DFT results

DFT (r2SCAN) gives rhombohedral IrSi64 (R-3m, #166) an average Bader volume per Ir atom of 23.4 Å³ and an average Bader volume per Si atom of 20.0 Å³.
DFT (r2SCAN) predicts that cubic HfRuIrIn (F-43m, #216) has an average Bader volume per Hf atom of 12.2 Å³, an average Bader volume per Ru atom of 18.3 Å³, an average Bader volume per Ir atom of 21.5 Å³ and an average Bader volume per In atom of 14.5 Å³.
DFT (r2SCAN) predicts that tetragonal Mg2Ag2Sn (P4/mbm, #127) has a DOS at the Fermi level of 0.31 per eV per atom.
r²SCAN+rVV10 gives tetragonal CaCrC (P4/nmm, #129) a volume per atom of 16.1 Å³ per atom.
DFT (r2SCAN) gives tetragonal Cu4Te2SeS (I-42m, #121) a shear modulus of 15.5 GPa, a tensile modulus of 43.4 GPa, a Poisson ratio of 0.40, a ρ_calc of 5.99 g/cm^3, a B of 73.0 GPa and an A^U of 1.2.
hybrid DFT (HSE06) predicts that pachnolite (NaCaAlF6·H2O) has a theoretical band gap E_g of 9.08 eV.
r²SCAN+U predicts that monoclinic sodium iron double molybdate (NaFeMo2O8) (C2/c, #15) has a Fe 3d electron count per atom (filled states) of 5.6, a mean energy of the filled iron 3d states measured from the valence band edge of -5.49 eV, a Mo 4d electron count per atom (filled states) of 3.4, a mean energy of the filled molybdenum 4d states measured from the valence band edge of -3.63 eV, an O 2p electron count per atom (filled states) of 4.8 and a mean energy of the filled oxygen 2p states measured from the valence band edge of -2.07 eV.
r²SCAN+rVV10 gives orthorhombic copper tetracyanonickelate (CuNi(CN)4) (Cmcm, #63) a ρ_calc of 2.60 g/cm^3.